DFT results

DFT (PBEsol) run on o-HfO2 (Pca2_1) anion-doped with S on 3.12% of the anion sublattice, stress-free Hf32O62S2 supercell, uniform polarization switching through the Pbcm phase, oxygen passing through the cation planes (remark: the same calculation in r2SCAN+rVV10 missed its lab check; real films switch at far lower fields) finished: intrinsic coercive field for forward switching, from the steepest slope of the energy path = 14.4 MV/cm, homogeneous-switching coercive field from the path's steepest slope, backward = 14.4 MV/cm
DFT (PBEsol) run on polar o-HfO2 with 12.5% of the cations replaced by Gd and 3.12% of the O sites left vacant as compensation, uniform cation-plane-crossing switching path through Pbcm (oxygen crosses), (111) film, ε_biax = +2%, one quasirandom Hf28Gd4O62 cell (remark: the same calculation in r2SCAN+rVV10 missed its lab check; real films switch at far lower fields) finished: intrinsic coercive field for forward switching, from the steepest slope of the energy path = 22.0 MV/cm, homogeneous-switching coercive field from the path's steepest slope, backward = 30.0 MV/cm